Relaxed structures from a DFT study of Ga on P's site at the P core of the 30° Shockley partial in BP (F-43m)

They can include metastable forms and reference structures, such as a clean host or a free molecule. Learned potentials proposed many of the starting structures, and made any amorphous part.

The defect in the dipole's cell (B288GaP287), relaxed in r2SCAN:
576
Lattice="17.1489 -15.7539 0.7958 16.2748 15.7539 -0.6512 0 0 12.8304" pbc="T T T"
P 10.007 7.541 -0.249
B 11.878 8.191 -0.157
B 22.993 8.19 -0.198
B 13.82 2.947 -0.052
P 13.772 4.912 -0.105
P 19.334 4.909 -0.085
B 15.625 5.562 -0.084
B 21.172 5.57 -0.127
P 15.607 7.527 -0.096
P 21.153 7.525 -0.136
B 17.46 8.175 -0.092
P 17.466 10.14 -0.07
P 11.893 10.166 -0.137
B 13.768 10.808 -0.078
B 19.315 10.788 -0.088
P 17.542 2.288 -0.016
B 19.378 2.948 -0.041
P 13.815 12.774 -0.012
P 19.349 12.754 -0.032
B 15.688 13.43 0.01
P 10.327 -0.335 0.129
B 12.133 0.317 0.062
B 17.621 0.324 0.063
B 10.347 -2.322 0.24
B 21.469 -2.281 0.212
P 23.419 -5.549 0.361
B 8.579 -5.023 0.374
B 25.289 -4.864 0.449
P 8.552 -3.1 0.372
P 25.293 -2.86 0.407
P 6.716 -5.625 0.468
B 4.915 -2.35 0.578
B 27.21 -2.253 0.729
P 5.01 -0.356 0.725
B 3.192 0.328 0.794
P 32.966 -0.338 0.928
B 31.149 0.335 0.973
P 3.371 2.303 0.958
B 5.27 2.941 1.03
P 27.367 -0.284 1.09
P 5.313 4.916 1.104
B 27.601 3.022 1.23
P 27.62 4.964 1.258
B 7.193 5.551 1.254
B 9.07 8.213 1.322
P 9.174 2.264 1.429
P 25.769 2.394 1.412
P 10.975 4.921 1.42
B 23.935 5.608 1.373
P 23.922 7.55 1.379
B 11.016 2.965 1.484
B 22.142 2.966 1.504
P 16.557 4.905 1.53
P 22.105 4.926 1.465
B 12.833 5.575 1.48
B 18.402 5.556 1.52
P 12.818 7.541 1.463
P 18.38 7.515 1.508
B 14.678 8.186 1.504
B 20.222 8.162 1.48
P 20.219 10.113 1.499
P 14.689 10.152 1.528
B 16.549 10.8 1.544
Ga 7.685 -0.532 1.634
B 20.406 0.332 1.641
P 14.76 2.287 1.578
P 20.317 2.296 1.563
B 16.605 2.942 1.576
P 16.591 12.767 1.604
B 18.446 13.422 1.594
B 16.826 -12.774 1.748
P 13.024 -0.338 1.704
P 18.575 -0.329 1.67
P 24.076 -0.275 1.667
B 14.856 0.323 1.677
B 9.474 0.385 1.694
P 14.97 -13.434 1.757
P 16.87 -10.808 1.808
B 18.732 -10.157 1.826
P 18.747 -8.188 1.849
B 15.035 -7.53 1.843
P 15.018 -5.569 1.83
B 16.864 -4.914 1.821
P 11.275 -2.969 1.838
P 16.82 -2.95 1.773
B 13.105 -2.303 1.783
B 18.665 -2.294 1.771
B 13.187 -10.14 1.854
P 13.19 -8.184 1.871
B 20.61 -7.537 1.889
P 20.602 -5.564 1.871
B 11.315 -4.932 1.881
B 22.463 -4.902 1.93
P 22.431 -2.929 1.863
B 24.283 -2.233 1.922
P 24.355 -8.211 2.028
B 9.499 -7.564 1.967
P 9.486 -5.621 1.972
B 7.612 -2.542 1.984
B 25.763 0.535 1.987
P 26.233 -5.549 2.096
B 5.774 -5.004 2.097
P 5.803 -3.065 2.134
B 28.115 -4.921 2.252
P 28.154 -2.948 2.321
B 30.055 -2.313 2.394
P 2.272 -0.344 2.376
B 0.448 0.33 2.421
B 5.895 0.343 2.365
P 30.243 -0.335 2.56
B 28.464 0.337 2.638
P 6.204 2.255 2.644
P 28.515 2.331 2.779
B 8.137 2.874 2.937
P 8.135 4.872 2.902
B 26.701 5.615 2.883
B 24.841 3.114 2.979
P 24.841 5.015 2.972
B 10.009 5.555 2.99
P 10.006 7.542 2.961
B 22.999 8.177 3.012
P 11.961 2.281 3.135
P 23.057 2.333 3.113
P 13.768 4.909 3.104
P 19.338 4.907 3.122
B 15.622 5.56 3.125
B 21.177 5.566 3.081
P 15.605 7.525 3.112
P 21.155 7.522 3.071
B 11.877 8.192 3.053
B 17.458 8.175 3.116
P 17.465 10.14 3.139
P 11.89 10.169 3.074
B 13.764 10.808 3.134
B 19.315 10.787 3.12
B 23.091 0.353 3.218
P 17.548 2.288 3.191
B 13.814 2.942 3.16
B 19.384 2.945 3.166
P 13.808 12.776 3.201
P 19.351 12.754 3.172
B 15.679 13.43 3.224
P 17.73 -13.439 3.342
P 10.225 -0.353 3.34
P 15.807 -0.331 3.286
P 21.304 -0.317 3.28
B 12.075 0.314 3.302
B 17.64 0.324 3.267
B 14.075 -12.762 3.386
B 19.604 -12.782 3.365
P 14.103 -10.8 3.438
P 19.655 -10.814 3.431
B 15.953 -10.149 3.421
P 15.962 -8.185 3.443
B 17.815 -7.533 3.447
P 17.801 -5.567 3.434
B 14.088 -4.918 3.434
P 14.045 -2.956 3.388
P 19.612 -2.949 3.4
B 10.337 -2.32 3.439
B 15.882 -2.297 3.365
B 21.458 -2.281 3.422
B 21.529 -10.169 3.49
P 10.426 -8.202 3.547
P 21.547 -8.191 3.509
B 12.265 -7.535 3.486
P 12.249 -5.579 3.474
B 19.655 -4.915 3.455
B 23.418 -7.538 3.599
P 23.421 -5.55 3.567
B 8.558 -4.977 3.602
P 8.528 -3.019 3.577
P 25.305 -2.873 3.608
P 6.714 -5.626 3.677
B 25.295 -4.87 3.654
B 4.924 -2.355 3.775
B 27.234 -2.265 3.919
P 5.03 -0.366 3.909
B 25.799 0.53 3.875
B 3.204 0.32 3.998
P 27.477 -0.298 4.19
P 32.942 -0.337 4.158
B 31.12 0.335 4.206
P 3.374 2.3 4.166
B 5.272 2.953 4.237
P 5.311 4.923 4.309
B 27.616 3.027 4.408
P 25.794 2.389 4.478
P 27.626 4.965 4.457
B 7.192 5.553 4.461
B 9.069 8.215 4.532
P 9.114 2.233 4.638
P 10.956 4.897 4.63
B 23.934 5.606 4.608
P 23.923 7.547 4.604
B 10.989 2.923 4.694
B 22.138 2.966 4.722
P 16.559 4.906 4.736
P 22.103 4.926 4.681
B 12.821 5.559 4.688
B 18.404 5.558 4.726
P 12.811 7.53 4.671
P 18.383 7.519 4.715
B 14.675 8.179 4.711
B 20.228 8.169 4.687
P 14.687 10.147 4.735
P 20.225 10.124 4.707
P 24.181 -0.27 4.763
P 14.766 2.288 4.782
P 20.313 2.296 4.78
B 16.608 2.943 4.782
B 16.548 10.797 4.752
P 16.59 12.763 4.81
B 18.444 13.421 4.8
P 13.044 -0.34 4.895
P 18.566 -0.33 4.895
B 14.87 0.323 4.873
B 20.39 0.33 4.871
P 14.963 -13.434 4.971
B 16.821 -12.772 4.961
P 16.868 -10.807 5.017
B 18.73 -10.155 5.034
P 15.019 -5.569 5.039
B 16.864 -4.914 5.029
P 11.282 -2.974 5.034
P 16.82 -2.951 4.982
B 13.111 -2.305 4.985
B 18.663 -2.295 4.982
B 9.272 0.282 4.961
B 13.19 -10.138 5.058
P 13.192 -8.183 5.078
P 18.747 -8.186 5.056
B 15.036 -7.529 5.05
B 20.61 -7.534 5.097
P 20.604 -5.561 5.079
B 11.319 -4.938 5.083
B 22.468 -4.897 5.136
P 22.441 -2.92 5.067
B 24.307 -2.226 5.113
P 24.354 -8.209 5.236
B 9.501 -7.573 5.168
P 9.492 -5.634 5.164
B 7.619 -2.435 5.249
P 26.229 -5.547 5.307
B 5.789 -4.987 5.306
P 5.791 -3.041 5.352
B 28.109 -4.915 5.465
P 28.144 -2.939 5.538
B 30.038 -2.308 5.61
P 7.607 -0.539 5.64
P 2.271 -0.345 5.576
B 0.459 0.332 5.621
B 5.896 0.314 5.556
P 30.156 -0.324 5.796
B 28.312 0.36 5.876
P 6.187 2.272 5.855
P 28.469 2.337 5.991
P 8.128 4.874 6.112
B 26.708 5.601 6.09
B 8.122 2.877 6.15
B 24.903 2.96 6.178
P 24.873 4.933 6.176
B 10.004 5.55 6.199
P 10.004 7.539 6.168
B 22.993 8.188 6.218
P 11.968 2.278 6.338
P 23.083 2.313 6.314
P 13.769 4.908 6.311
P 19.335 4.909 6.331
B 15.623 5.56 6.332
B 21.172 5.57 6.289
P 15.606 7.525 6.32
P 21.154 7.525 6.279
B 11.876 8.189 6.259
B 17.459 8.175 6.324
P 17.465 10.139 6.346
P 11.891 10.165 6.279
B 13.765 10.806 6.338
B 19.314 10.789 6.328
B 23.227 0.357 6.399
P 17.544 2.288 6.399
B 13.817 2.944 6.363
B 19.378 2.948 6.375
P 13.812 12.773 6.404
P 19.338 12.753 6.382
B 15.683 13.43 6.428
P 17.734 -13.438 6.548
P 10.328 -0.365 6.542
P 15.795 -0.333 6.496
P 21.377 -0.319 6.468
B 12.125 0.315 6.481
B 17.623 0.323 6.478
B 14.053 -12.768 6.597
B 19.606 -12.778 6.571
P 14.095 -10.804 6.647
P 19.655 -10.811 6.637
B 15.948 -10.151 6.63
P 17.803 -5.567 6.642
B 14.086 -4.919 6.642
P 14.042 -2.958 6.596
P 19.617 -2.946 6.606
B 10.362 -2.342 6.647
B 15.878 -2.298 6.573
B 21.47 -2.282 6.627
B 21.528 -10.167 6.698
P 15.961 -8.186 6.651
P 21.547 -8.19 6.717
B 12.264 -7.538 6.693
B 17.815 -7.533 6.655
P 12.247 -5.581 6.682
B 19.658 -4.913 6.663
P 10.424 -8.207 6.755
B 23.417 -7.537 6.808
P 23.419 -5.548 6.776
B 8.577 -5.029 6.79
P 8.574 -3.115 6.78
P 25.293 -2.86 6.823
P 6.717 -5.628 6.882
B 25.289 -4.864 6.865
B 4.902 -2.348 6.988
B 27.21 -2.253 7.145
P 4.954 -0.352 7.128
B 3.167 0.331 7.21
P 32.952 -0.337 7.347
B 31.141 0.336 7.39
P 3.363 2.309 7.378
P 27.367 -0.284 7.506
B 5.264 2.95 7.453
P 5.307 4.922 7.52
B 27.602 3.021 7.646
P 27.621 4.962 7.674
B 7.189 5.553 7.671
B 9.069 8.213 7.738
P 9.144 2.241 7.839
P 25.77 2.393 7.828
P 10.962 4.902 7.836
B 23.935 5.607 7.788
P 23.923 7.548 7.794
B 11.003 2.93 7.899
B 22.142 2.966 7.919
P 16.559 4.906 7.945
P 22.106 4.925 7.88
B 12.824 5.562 7.895
B 18.405 5.56 7.934
P 12.812 7.533 7.878
P 18.385 7.52 7.923
B 14.675 8.181 7.919
B 20.23 8.173 7.895
P 14.687 10.149 7.943
P 20.23 10.128 7.913
P 7.672 -0.543 8.011
P 14.763 2.287 7.992
P 20.318 2.296 7.978
B 16.606 2.943 7.99
B 16.548 10.799 7.96
P 16.588 12.765 8.019
B 18.443 13.424 8.011
P 13.03 -0.341 8.116
P 18.577 -0.33 8.085
P 24.076 -0.276 8.083
B 9.385 0.291 8.114
B 14.859 0.323 8.088
B 20.407 0.332 8.056
P 14.967 -13.433 8.173
B 16.823 -12.771 8.165
P 16.869 -10.807 8.224
B 18.73 -10.155 8.242
P 15.02 -5.57 8.246
B 16.865 -4.915 8.236
P 16.821 -2.951 8.189
B 13.111 -2.306 8.196
B 18.665 -2.295 8.187
B 13.188 -10.14 8.27
P 13.191 -8.185 8.286
P 18.746 -8.187 8.265
B 15.036 -7.53 8.258
B 20.609 -7.536 8.306
P 20.602 -5.564 8.287
B 11.319 -4.939 8.296
B 22.462 -4.901 8.346
P 11.285 -2.978 8.255
P 22.43 -2.928 8.279
B 24.283 -2.233 8.338
P 24.353 -8.21 8.445
B 9.5 -7.569 8.379
P 9.491 -5.629 8.383
B 7.648 -2.441 8.372
B 25.764 0.535 8.404
P 26.232 -5.55 8.512
B 5.798 -4.981 8.509
P 5.808 -3.035 8.543
B 28.115 -4.921 8.667
P 28.153 -2.949 8.737
B 6.024 0.293 8.7
B 30.054 -2.314 8.811
P 2.256 -0.342 8.792
B 0.441 0.331 8.835
P 30.242 -0.335 8.978
P 6.217 2.257 9.047
B 28.464 0.337 9.057
P 28.514 2.331 9.195
P 8.134 4.87 9.317
B 26.701 5.615 9.298
B 8.136 2.869 9.354
B 24.841 3.114 9.394
P 24.841 5.015 9.387
B 10.007 5.55 9.406
P 10.005 7.54 9.375
B 23.001 8.181 9.425
P 11.963 2.277 9.55
P 23.057 2.334 9.528
P 13.768 4.908 9.518
P 19.339 4.908 9.537
B 15.623 5.561 9.539
B 21.178 5.569 9.495
P 15.607 7.526 9.526
P 21.158 7.525 9.486
B 11.876 8.191 9.468
B 17.461 8.177 9.531
P 11.89 10.168 9.489
B 13.764 10.808 9.549
B 19.321 10.793 9.533
B 23.091 0.354 9.633
P 17.55 2.289 9.605
B 13.814 2.943 9.572
B 19.385 2.947 9.58
P 17.469 10.142 9.552
P 13.809 12.775 9.617
P 19.358 12.758 9.584
B 15.681 13.43 9.64
P 15.809 -0.332 9.699
P 21.304 -0.317 9.695
B 12.078 0.314 9.702
B 17.641 0.325 9.681
P 17.727 -13.438 9.759
B 14.073 -12.762 9.803
B 19.601 -12.777 9.784
P 19.653 -10.811 9.847
B 15.952 -10.148 9.838
B 14.089 -4.918 9.849
P 14.045 -2.957 9.805
P 19.612 -2.949 9.816
B 15.882 -2.296 9.78
B 21.458 -2.28 9.838
P 10.248 -0.365 9.766
P 14.103 -10.8 9.855
B 21.527 -10.168 9.908
P 15.962 -8.185 9.859
P 21.547 -8.191 9.926
B 12.266 -7.535 9.901
B 17.815 -7.532 9.864
P 12.25 -5.579 9.892
P 17.801 -5.568 9.85
B 19.654 -4.914 9.871
B 10.349 -2.327 9.858
P 10.427 -8.201 9.961
B 23.417 -7.538 10.016
P 23.421 -5.549 9.983
B 8.56 -4.972 9.995
P 8.54 -3.018 9.99
P 25.305 -2.873 10.024
P 6.718 -5.623 10.091
B 25.294 -4.869 10.069
B 4.934 -2.346 10.192
B 27.233 -2.265 10.335
P 5.064 -0.365 10.307
B 25.798 0.531 10.292
B 3.237 0.32 10.379
P 27.476 -0.298 10.607
P 32.946 -0.339 10.575
B 31.123 0.335 10.625
P 3.379 2.3 10.577
B 5.279 2.936 10.651
P 5.314 4.913 10.723
B 27.616 3.028 10.824
P 25.793 2.389 10.893
P 27.625 4.967 10.873
B 7.194 5.549 10.877
B 9.069 8.215 10.946
P 10.96 4.899 11.045
B 23.934 5.609 11.022
P 23.923 7.55 11.018
P 9.127 2.232 11.052
B 10.994 2.926 11.108
B 22.138 2.968 11.137
P 22.103 4.927 11.096
B 12.824 5.561 11.102
B 18.405 5.56 11.14
P 12.813 7.532 11.085
P 18.385 7.52 11.13
B 14.677 8.181 11.126
B 20.229 8.172 11.101
P 14.69 10.148 11.149
P 20.229 10.127 11.121
P 24.18 -0.27 11.179
P 14.766 2.289 11.196
P 20.313 2.296 11.195
B 16.608 2.944 11.196
P 16.56 4.907 11.15
B 16.551 10.799 11.165
P 16.597 12.765 11.224
B 18.455 13.422 11.212
P 13.046 -0.337 11.307
P 18.565 -0.33 11.31
B 14.87 0.324 11.283
B 20.389 0.331 11.286
P 14.963 -13.434 11.387
B 16.82 -12.773 11.378
P 16.868 -10.807 11.434
B 16.864 -4.914 11.445
P 16.819 -2.951 11.399
B 13.11 -2.302 11.401
B 18.662 -2.294 11.398
B 9.3 0.286 11.355
B 18.73 -10.154 11.451
B 13.19 -10.137 11.475
P 13.191 -8.183 11.494
P 18.747 -8.186 11.473
B 15.036 -7.529 11.467
B 20.61 -7.535 11.514
P 15.018 -5.569 11.455
P 20.605 -5.561 11.495
B 11.318 -4.933 11.5
P 11.279 -2.97 11.463
P 22.441 -2.92 11.482
B 24.306 -2.226 11.528
B 9.499 -7.566 11.579
P 9.49 -5.623 11.576
B 22.468 -4.897 11.551
B 7.631 -2.438 11.643
P 24.355 -8.212 11.651
P 26.23 -5.547 11.721
B 5.792 -4.982 11.72
P 5.804 -3.037 11.763
B 28.11 -4.915 11.879
P 28.144 -2.939 11.953
B 30.039 -2.308 12.024
P 7.653 -0.543 11.989
P 2.306 -0.348 11.98
B 0.483 0.33 12.033
B 5.936 0.303 11.951
P 30.158 -0.324 12.212
B 28.313 0.36 12.292
P 6.207 2.259 12.268
P 28.47 2.337 12.407
P 8.135 4.872 12.527
B 26.706 5.605 12.504
B 8.14 2.876 12.57
B 24.903 2.962 12.593
P 24.873 4.935 12.59
B 10.009 5.556 12.613
P 23.082 2.314 12.729
B 23.226 0.358 12.814
P 11.971 2.283 12.755
P 15.79 -0.332 12.912
P 21.376 -0.318 12.883
P 17.739 -13.44 12.961
B 14.053 -12.769 13.013
B 19.608 -12.782 12.984
B 15.948 -10.151 13.046
P 14.039 -2.955 13.013
P 19.617 -2.945 13.022
B 15.876 -2.296 12.989
P 14.095 -10.804 13.063
P 19.658 -10.814 13.052
B 21.531 -10.173 13.112
P 15.96 -8.186 13.066
P 21.549 -8.194 13.132
B 12.263 -7.536 13.109
B 17.815 -7.533 13.071
P 12.243 -5.578 13.1
P 17.802 -5.567 13.057
B 14.084 -4.917 13.057
B 19.657 -4.912 13.078
P 10.421 -8.2 13.169
B 23.418 -7.539 13.222
